Calculations on aqueous [VO(C2O4)(OH)(H2O)2] (distorted octahedral, singlet, ligand bound by 2 carboxyl O; ligand, in any protonation state: oxalate) with B3LYP-D4/C-PCM with no outer waters yield a maximum harmonic vibrational wavenumber of 3828 cm-1.